Task: estimate the r²SCAN result for a (0 1 0)-oriented Al5P4As surface (space group Cm, #8) (3.9 Å slab).
Answer: ionization potential 6.22 eV

Task: estimate the HSE06 result for a (1 0 0)-oriented In2STe2 surface (space group Imm2, #44) (4.4 Å slab).
Answer: surface formation energy 0.24 J/m2

Task: estimate the r²SCAN+SOC result for a (1 1 0)-oriented SrCa4Mg surface (space group P4/mmm, #123) (8.5 Å slab) (remark: doubtful: it includes the strain energy of another functional's geometry).
Answer: surface formation energy 0.50 J/m2

Task: estimate the r²SCAN result for the (010) surface of MnPt5 (space group Cmmm) (11.7 Å film) (remark: doubtful: it includes the strain energy of another functional's geometry).
Answer: surface formation energy 1.85 J/m2

Q: What does r²SCAN-L give for Ti2Au (space group I4/mmm, #139)?
A: The D(E) averaged from about 0.2 eV below to about 0.2 eV above E_F is 0.513 states/eV per atom and the avg. Fermi velocity v_F is 3.747 10⁵ m/s.

Q: What does GAM give for Sc6HfTi3N8 (space group Cm, #8)?
A: The D(E) averaged from about 0.4 eV below to about 0.4 eV above E_F is 0.386 states/eV per atom.

Task: estimate the DD-PBE0 result for a neutral Cd-on-Zn antisite (next to 1 S and 3 Se) in Cd2ZnSSe2 (space group P3m1) (36-atom cell).
Answer: calculated largest gap near E_F 1.721 eV and calculated gap between the highest occupied and lowest unoccupied levels 1.721 eV

Task: estimate the HSE06 result for a neutral scandium-on-yttrium antisite (Sc_{Y}) in LaYSc2O6 (space group Pmn21, #31) (periodic cell with 40 atoms).
Answer: calculated largest gap near E_F 6.086 eV and calculated gap between the highest occupied and lowest unoccupied levels 6.086 eV